First-principles data

| Formula | Symmetry | System | Functional | Elastic strain energy [meV/atom] | avg. in-plane stress (+ = tension) [GPa] |
|---|---|---|---|---|---|
| wurtzite CdS | P63mc | +1% biaxial strain in the (0001) plane | MS2 | 1.292 | 0.846 |